When TaTiO$_{4}$ [P2$_{1}$/c, #14] is calculated with r2SCAN, the average nearest-neighbor distance at the 8-coordinate Ti site is 2.316 Å.
We ran r2SCAN on W$_{5}$Ti [C2/m, #12] and found that its average nearest-neighbor distance at the 8-coordinate Ti site is 2.756 Å.
When ordered Ti$_{0.75}$Zr$_{0.25}$Ru [C2/m, #12] is calculated with r2SCAN, the average nearest-neighbor distance at the 8-coordinate Ti site is 2.693 Å.
We ran r2SCAN on TiMo4 [C2/m] and found that its average nearest-neighbor distance at the 8-coordinate Ti site is 2.740 Å.
We ran rev-vdW-DF2 on TiSCl [C2/m] and found that its average nearest-neighbor distance at the 8-coordinate Ti site is 2.604 Å.